Calculated properties

Within HSE, monoclinic CsRb₂KS₄ (C2, #5) is found to have a theoretical smallest direct band-gap energy Eg,dir of 3.20 eV.
Within r²SCAN, monoclinic Pb₂O(TeO₃) (C2/m, #12) is found to have an E_f of -1.18 eV/atom.
trigonal CsInBr₃ (P-3m1, #164) was studied in HSE, where its theoretical bandgap energy equals 2.30 eV.
monoclinic FeCrNb₂O₈ (P2, #3) was studied in r2SCAN+U, where its mass density equals 5.40 g/cc and its energy relative to competing phases equals -1 meV/atom.
monoclinic MnVO(PO₄) (C2/c, #15) was studied in r²SCAN, where its average volume per atom equals 11.3 Å^3/atom.
monoclinic calcium aluminum pentahydride (CaAlH₅) (C2/c, #15) was studied in GGA-PBE, where its E_f equals -0.23 eV/atom.
Within r²SCAN, orthorhombic K₂AgCuO₄ (Amm2, #38) is found to have a compression modulus of 37 GPa.
Within GGA-PBE, NaGd2CF3 (R3m) is found to have a largest local moment of 6.85 μB, a μ_0M_s of 0.00 T and a lowest energy among non-FM spin configurations, referenced to FM of -2 meV per magnetic atom.
Within GGA-PBEsol, W3MnB4 (Imm2) is found to have an E_f of -0.45 eV/atom.
Within HSE, MnFe2Cl7 (P-1) is found to have a bandgap calculated with the HSE06 hybrid functional of 1.13 eV.
Experiment gives BaLaMn2O6 (A-site ordered perovskite, tetragonal, P4/mmm) a saturation moment per atom of 0.6 μB (in 5 T field, magnetization). BaLaMn2O6 (R32) was studied in r²SCAN, where its magnetic moment equals 0.70 μB/atom.
TlCuMnS2 (Cccm) was studied in r²SCAN, where its average volume per atom equals 20.6 Å^3/atom.